compound; symmetry; functional; formation energy [eV/atom]
SbPO₄; P2₁/m; vdW-DF3-opt2; -1.99